First-principles data

lithium tungstate(IV) by r2SCAN meta-GGA -> 1D u_rms(Li) at 298 K 0.124 angstrom, 1D u_rms(W) at 298 K 0.077 angstrom, 1D u_rms(O) at 298 K 0.094 angstrom
CsGdS2 (space group #166) by r²SCAN+SOC -> magnetocrystalline anisotropy constant 0.041 MJ/m³, anisotropy energy E_ani 0.030 meV per magnetic atom
TiIrZn (space group P-3m1) by r2SCAN meta-GGA -> electric field gradient V_zz at Ir 5.26 ×10²¹ V/m², electric field gradient asymmetry η at the iridium nucleus 0.00
Li4Hg (space group I4/m) by r2SCAN meta-GGA -> electric field gradient asymmetry η at the lithium nucleus 0.55, electric field gradient V_zz at Hg 5.00 ×10²¹ V/m², electric field gradient asymmetry η at the mercury nucleus 0.00
monoclinic samarium oxide by r2SCAN meta-GGA -> energy above the convex hull 14 meV/atom
CrF2InSe (space group #123) by r2SCAN meta-GGA -> magnetic ordering (Curie) temperature 190 K, T_ord (mean field) 284 K, paramagnetic Curie–Weiss temperature 284 K, total magnon bandwidth W_mag 70 meV, spin wave stiffness parameter D_sw 126 meV Å², exchange stiffness constant 2.2 pJ/m
BiEu2Na3Sb2Sr (space group #38) by r²SCAN+rVV10 shifted to the HSE06 gap -> energy at which direct absorption first reaches 10 per micrometre 2.02 eV
VPO4·H2O (space group #15) by r²SCAN+SOC -> vanadium orbital moment m_orb for the [1 0 −0.57] spin direction -0.037 μ_B
CoPd9Pt2 (space group #123) by r2SCAN meta-GGA -> electron occupation of the 3d subshell per cobalt atom 7.5, barycentre of the filled part of the Co 3d band referenced to the Fermi energy -2.71 eV, electron occupation of the 4d subshell per palladium atom 9.3, barycentre of the filled part of the Pd 4d band referenced to the Fermi energy -2.74 eV, electron occupation of the 5d subshell per platinum atom 9.0, barycentre of the filled part of the Pt 5d band referenced to the Fermi energy -2.91 eV
IrSi(010) (Pnma)/PtAs2(110) (Pa-3) by r²SCAN+rVV10 with HSE06 band edges (remark: this method failed a lab check: a barrier's change between two metals on one substrate) -> Schottky barrier Φ_p 0.35 eV
monoclinic HfO2 (space group P21/c), Nb on Hf's site next to interstitial O by r2SCAN meta-GGA (remark: the host may rearrange around Nb_Hf–O_i(-3)) -> binding energy of the complex for Nb_Hf⁻¹ + O_i⁻² -> (Nb_Hf-O_i)⁻³ (energy released on pairing) -0.06 eV
Cu2S2Se2SiZn (space group #5) by GW (G0W0@r²SCAN) -> calculated band gap 2.12 eV